Computed values

Task: estimate the vdW-DF3-opt2 result for ZrW₄Mo₅ (space group P4/mmm).
Answer: DOS within ~0.2 eV of EF 0.593 states/eV per atom

Task: estimate the PET-OMat-S (machine-learned potential) result for CrMnRuAs (space group F4̄3m).
Answer: E_form -0.06 eV per atom

Task: estimate the hybrid DFT (HSE06) result for Y substituting for Sr in SrMg2Bi2 (space group P-1) (1 in 5) (remark: doubtful: it includes the strain energy of another functional's geometry).
Answer: energy of substitution 1.57 eV

Task: estimate the rev-vdW-DF2 result for V₃SnSe₈ (space group P3̄m1).
Answer: net magnetic moment μ 0.25 Bohr magnetons per atom

Q: What does DFT (LDA) give for a neutral missing Ga atom (V_Ga) (site 2 of 4) in In₄Ga₄Se₇Te (space group P1) (32 atoms/cell)?
A: The theoretical widest gap in the density of states around EF is 0.485 eV and the theoretical E_gap (HOMO-LUMO) is 0.000 eV.

Task: estimate the hybrid DFT (HSE06) result for Ta₂WMn (110) (space group Fm3̄m) (11.1 Å thick layer).
Answer: DOS within ~0.2 eV of EF 0.490 states/eV per atom, spin polarization near EF -30.85 % and maximum site-projected spin moment 3.823 μB

Task: estimate the hybrid DFT (HSE06) result for Tl₁₆AlGa (space group C2/m).
Answer: theoretical band gap Eg 0.00 eV

Task: estimate the HSEsol result for V2NbTa2C5 (space group R-3m) (remark: doubtful: the cells may differ in a second way, such as a distortion that only some of them made, so their differences needn't come from the stated change).
Answer: DOS within ~0.4 eV of EF 0.300 states/eV per atom

Task: estimate the HSE12s result for Au₅Zn₄Ge (101) (space group P4/mmm) (12.5 Å thick layer) (remark: doubtful: it includes the strain energy of another functional's geometry).
Answer: γ_surf 0.95 J/m²

Q: What does PET-OMAD-S (machine-learned potential) give for P substituting for N in LaCN2F (space group Cmcm) (1 in 20)?
A: The energy of substitution is 1.53 eV.

Task: estimate the DFT (r2SCAN) result for Au3InSb2 (space group I4/mmm).
Answer: mean atomic volume 23.1 Å^3/atom

Task: estimate the BEEF-vdW result for Ag₂Cu (001) (space group Fmmm) (16.4 Å thick layer).
Answer: work function φ 4.42 eV